{"formula": "GaSbO4", "sg": "I41md", "xc": "HSEsol", "magnetic moment [μB per atom]": 0.00}
{"formula": "barium mercury fluoride (BaHg2F6)", "sg": "I4/mmm", "xc": "DFT (r2SCAN)", "magnetic moment [μB per atom]": 0.00}
{"formula": "lanthanum iridium bromide (La4IrBr5)", "sg": "C2/m", "xc": "r2SCAN+rVV10", "remark": "the magnetic order is undecided", "magnetic moment [μB per atom]": 0.13}
{"formula": "AgNCl", "sg": "Fddd", "xc": "r2SCAN+rVV10", "magnetic moment [μB per atom]": 0.00}